DFT results

- ordered Bi$_{2}$Te$_{1.5}$S$_{1.5}$ [Pmn2$_{1}$], sheared by +2.25% between the [010] and [100] axes: r2SCAN+D3(BJ) (remark: without LO-TO splitting) highest phonon wavenumber at q = 0 (without LO–TO splitting) 279 1/cm
- HgCd$_{5}$Se$_{4}$Te$_{2}$ [P3m1], +1.5% uniaxial deformation along [11$\bar{2}$0]: MACE-MPA-0+D3(BJ) (machine-learned potential) (remark: without LO-TO splitting) highest phonon wavenumber at q = 0 (without LO–TO splitting) 182 1/cm
- PtTa$_{2}$ [I4/mcm]: PET-OMat-S (machine-learned potential) (remark: without LO-TO splitting) highest phonon wavenumber at q = 0 (without LO–TO splitting) 263 1/cm
- AlB$_{3}$N$_{3}$As [R3m]: PBEsol (remark: without LO-TO splitting) highest phonon wavenumber at q = 0 (without LO–TO splitting) 1154 1/cm
- Pd$_{4}$Ba$_{4}$Te$_{3}$Se [Imm2]: PBEsol (remark: without LO-TO splitting) highest phonon wavenumber at q = 0 (without LO–TO splitting) 174 1/cm
- CsBr$_{2}$ [C2/m], in the unit cell of FrBr$_{2}$: HSE06 (remark: without LO-TO splitting) highest phonon wavenumber at q = 0 (without LO–TO splitting) 246 1/cm
- IrMoWTi [F$\bar{4}$3m]: PBEsol (remark: without LO-TO splitting) highest phonon wavenumber at q = 0 (without LO–TO splitting) 248 1/cm
- ScAlSi [I4/mmm]: PET-OMat-S (machine-learned potential) (remark: without LO-TO splitting) highest phonon wavenumber at q = 0 (without LO–TO splitting) 344 1/cm
- Cd2ZnSeTe2 [I-4m2]: LDA (remark: without LO-TO splitting) highest phonon wavenumber at q = 0 (without LO–TO splitting) 193 1/cm
- NbW$_{2}$ [Cmcm]: PBEsol (remark: without LO-TO splitting) highest phonon wavenumber at q = 0 (without LO–TO splitting) 261 1/cm
- Au$_{2}$RhLa [I4/mmm]: vdW-DF-C09 (remark: without LO-TO splitting) highest phonon wavenumber at q = 0 (without LO–TO splitting) 178 1/cm
- famatinite-type Cu$_{3}$AsSe$_{4}$, sheared by +3% between the [110] and [001] axes: PBEsol (remark: without LO-TO splitting) highest phonon wavenumber at q = 0 (without LO–TO splitting) 226 1/cm
- Sn2PtSSe5 [P3m1], at 6 GPa: rVV10 (remark: without LO-TO splitting) highest phonon wavenumber at q = 0 (without LO–TO splitting) 290 1/cm
- Mn$_{2}$YGe$_{2}$ [I4/mmm]: r2SCAN (remark: without LO-TO splitting) highest phonon wavenumber at q = 0 (without LO–TO splitting) 250 1/cm
- 1T-PtSe$_{2}$: r2SCAN+rVV10 (remark: without LO-TO splitting) highest phonon wavenumber at q = 0 (without LO–TO splitting) 228 1/cm
- K2BaTa2O7 [I4/mmm], on the lattice of K2SrTa2O7: r2SCAN (remark: without LO-TO splitting) highest phonon wavenumber at q = 0 (without LO–TO splitting) 828 1/cm